Computed values

Compound & Symmetry & Case & Method & Result \\
\hline
edgarite (Nb3FeS6) & P6322 & Zn substituting for Fe, 1 in 4 & HSE06 & net spin moment of the cell 2.69 μB; largest spin moment on one atom 1.744 μB \\
Sn5GeSi2C4 & P1, no. 1 & - & r2SCAN & volume 18.6 Å³ per atom \\